DFT results

- TiMo (space group Cmmm, No. 65): DFT-PBEsol bulk modulus 190 GPa
- AgHg<sub>2</sub>BS<sub>4</sub> (space group I-4, No. 82): DFT-r2SCAN bulk modulus 72 GPa
- Mg4GeSi (space group R-3m): r²SCAN+rVV10 bulk modulus 58 GPa
- MgCdTe2 (space group R3m): DFT-r2SCAN bulk modulus 39 GPa